Computed values

polar orthorhombic (Pca21) ZrO$_{2}$ with La on 3.12% of the cation sites and Cl on 1.56% of the anion sites, zero external stress, random alloy modelled by one Zr$_{31}$LaO$_{63}$Cl SQS / r²SCAN+rVV10 / average bond length of O 2.150 Å